Formula  Functional  Remark  Result
a single Ir adatom on Rh(110)  GGA-PBEsol  functionals disagree on its spin  distance to the nearest Rh atom (at its lowest site) 2.50 Å; height above the clean surface's outermost atom (at its lowest site) 1.20 Å; Bader charge (at its lowest site) -0.20 e; magnitude of its Hirshfeld spin moment (at its lowest site) 0.00 μB
single Ru adatom on a bilayer of Rh adopting the in-plane lattice of Ru(0001)  GGA-PBEsol  functionals disagree on its spin; the added element's arrangement is assumed  distance to the nearest Rh atom (at the easiest hop's saddle) 2.31 Å; height above the clean surface's outermost atom (at the easiest hop's saddle) 1.73 Å; Bader charge (at the easiest hop's saddle) 0.20 e; magnitude of its Hirshfeld spin moment (at the easiest hop's saddle) 1.50 μB